We ran r2SCAN on r2SCAN+rVV10 geometries on a surface Ru atom (bonded to H and 9 Ru, and to 2 C of the adsorbate; 0.1 Å above the adsorbate-free surface's top heavy atom) beside intact adsorbed acetylacetone (enol) on bare Ru(0001) (coverage 0.99 per nm²) and found that its Bader effective charge of ruthenium in the ground state is 0.01 e and its Bader atomic charge q(Ru) in the core-hole final state, hole charge counted is -0.25 e. When a surface Ru atom (bonded to 6 Al and 4 Ru, and to Cl and W of the adsorbate; 0.2 Å above the adsorbate-free surface's top heavy atom; one of 2 alike) beside reacted WOCl4 (split into Cl3OW (on Al and Ru) and Cl (on Al and Ru)) on bare RuAl (110) substrate (adsorption density 1.00 nm⁻²) is calculated with r2SCAN on r2SCAN+rVV10 geometries (remark: other products may be lower), the Bader effective charge of ruthenium in the ground state is -1.43 e and the Bader atomic charge q(Ru) in the core-hole final state, hole charge counted is -1.34 e.